Formula	Case	Method	Remark	Lattice parameter a [Å]	Unit cell parameter b [Å]	Lattice constant c [Å]	Volume per formula unit [Å³]	Average cation–anion–cation bond angle between linked octahedra [°]	Largest deviation of α, β or γ from 90° [°]
Ruddlesden-Popper Sr2TiO4 with 1 Ca for Sr in 4 formula units	stress-free, space group Cm, the ideal Ruddlesden-Popper cell's axes a ≤ b	DFT (LDA)	not checked against measurements	3.831	3.833	12.278	90.14	177.2	0.1